Computed values

r²SCAN run on amorphous InGaZnO4, Zn atom (bonded to 5 O; to 4 O without the defect; 3.71 Å from the defect) at an O vacancy holding one H (charge -1; as H on metal; the missing O was bonded to 1 In and 2 Ga; nearest metals Ga at 1.5 Å, Zn at 1.6 Å, Zn at 2.3 Å, Ga at 2.5 Å and Ga at 3.0 Å) (remark: such values missed their lab check; a learned potential made the glass; metals trap two of the electrons, and in HSE06 such forms are almost never as stable as charge +1) finished: C_Q(⁶⁷Zn) = 21.0 MHz, quadrupole asymmetry parameter η = 0.87